We ran RPBE on Ru (P6₃/mmc) (isotropic in-plane tensile strain, (0001) orientation, out-of-plane lattice spacing optimized) (remark: not checked against measurements) and found that its ideal biaxial tensile strength σ_id (first peak in true stress) is 32.3 GPa and its in-plane equibiaxial strain ΔL/L_0 at the stress peak is 12 %. We ran r2SCAN on N_O in the Pt(111)–m-HfO₂(010)–Pt(111) capacitor stack (3-fold Hf-coordinated site in m-HfO₂, 9.7 Å from the electrode's outermost plane at interface 1, 9.4×10¹³ cm⁻²) (remark: one site in one model) and found that its charge state at the electrode Fermi level is -1 e, its ΔN_Bader of the electrode due to the defect (positive for electrons gained) is -0.38, its Bader charge on N is -1.67 e and its length of the shortest bond formed by the N atom, with Hf is 1.99 Å. When a vacancy–Ga defect pair (Vac_Zn–Ga_Zn) in indium gallium zinc oxide (InGaZnO₄) (P2/m) (Ga and Zn ordered in rows, charge 0, spin 1/2, about Cs symmetry, nucleus: O with 3 In at 2.22 Å, with the most spin) is calculated with HSE06 (remark: this charge is never the stable one), the isotropic part of the ¹⁷O hyperfine tensor is -48.8 MHz, the anisotropic ¹⁷O hyperfine coupling constant b (A∥ = a + 2b) is -125 MHz, the eQV_zz/h at the ¹⁷O nucleus is -14.0 MHz, the asymmetry parameter of the electric-field-gradient (EFG) tensor is 0.02, the atomic spin population (Voronoi partitioning) is 0.851 electrons and the net s-electron spin within the atom's projector augmented-wave sphere is 0.013 electrons. We ran HSE06 on a Ti interstitial (Tiᵢ) in diamond cubic Si (charge +2, spin 1, about C3v symmetry, nucleus: Si with 4 Si at 2.35 to 2.42 Å and 1 Ti at 2.81 Å, 2.81 Å from the atom with the most spin, mean of 3 alike) (remark: the isotropic part lacks core polarization) and found that its isotropic hyperfine constant a(²⁹Si) is -3.79 MHz and its b(²⁹Si) (A∥ = a + 2b) is -5.11 MHz.